Simulation summary

Q: What does the study of a defect in HSE06 (with r2SCAN+rVV10's lattice and size correction) give for Hg at an interstitial site (Hg_i) in MgCd2Se2S (space group Cmc2_1, #36)?
A: The HSE06 donor charge transition level below the conduction band minimum is 1.07 eV and the deepest defect level from the nearest band edge (HSE06) is 1.17 eV.